First-principles data

According to DD-PBE0 on HSE06 geometries, iridium replacing gallium in cubic GaAs (charge 0, spin 1, about Cs symmetry, nucleus: As with 1 Ir at 2.40 Å and 3 Ga at 2.45 to 2.49 Å, 2.4 Å from the atom with the most spin, mean of 2 alike) (remark: the ground state is unsure) has an arsenic-75 quadrupolar coupling constant C_Q of 24.9 MHz and an atomic spin population (Voronoi partitioning) of 0.131 electrons.